{"formula": "gaseous Al(SH)3", "case": "name: tris(sulfanyl)aluminium", "xc": "binary-encounter-Bethe (BEB) theory on Hartree-Fock orbitals with an ωB97M-V threshold", "remark": "not checked against measurements", "maximum total electron ionization cross section σ_max [Å²]": 14.5, "energy of the electron-impact ionisation cross-section maximum [eV]": 60}
{"formula": "low-density amorphous InGaZnO4 (5.24 g/cm³)", "case": "O atom (bonded to 1 In, 1 Ga and 1 Zn; to 2 In and 1 Zn without the defect; 1.66 Å from the defect) at an O vacancy (charge +2; the missing O was bonded to 1 In, 1 Ga and 1 Zn; nearest metals Ga at 2.1 Å, In at 2.4 Å, Zn at 2.4 Å, Zn at 2.8 Å and In at 3.2 Å)", "xc": "r²SCAN", "remark": "such values missed their lab check; a learned potential made the glass", "¹⁷O quadrupolar coupling constant C_Q [MHz]": 4.47, "ηQ": 0.27}
{"formula": "scandium monosilicide(110) surface", "sg": "Cmcm, No. 63", "case": "outer planes as cut: Sc/Si/Si/Sc at depths of 0.0/1.0/1.6/2.7 Å, axes: 4.0 × 9.9 × 3.7 Å", "xc": "r2SCAN+rVV10//rev-vdW-DF2", "remark": "not checked against measurements", "surface energy [J/m²]": 2.11}
{"formula": "neutral loss of SiH3O on electron ionization of gaseous SiH(OSiH3) (products: SiH⁺ + SiH3O + 2 e⁻)", "xc": "B2GP-PLYP-D3(BJ)//ωB97X-D3(BJ)", "remark": "not checked against measurements", "thermodynamic threshold (T = 0 K) [eV]": 13.18}